DFT results

Formula  Case  Method  Remark  Result
Hf0.5Zr0.5O2 (polar orthorhombic Pca2₁) doped with Y on 6.25% of the cation sublattice and charge-balanced by vacancies on 1.56% of O sites  film orientation (001), biaxial strain +1%, one Hf15Zr15Y2O63 SQS, switching path: uniform, via Pbcm, oxygen through the cation planes  HSE06 on r²SCAN+rVV10 geometries  not checked against measurements  ΔE_sw (switching barrier) 183.7 meV per formula unit
ZrO2 (polar orthorhombic Pca2₁) doped with Ca on 3.12% of the cation sublattice and charge-balanced by vacancies on 1.56% of O sites  (001) layer under equibiaxial strain of 0%, one Zr31CaO63 special quasi-random cell, domain-wall-free polarization reversal through the tetragonal phase  DFT (LDA)  not checked against measurements  ΔE_sw (switching barrier) 29.5 meV per formula unit; energy of the polarization-reversed state with respect to the starting state, for a fixed dopant arrangement 13.2 meV per formula unit; spontaneous polarization P_s (half the switched charge along c) 51.0 μC/cm2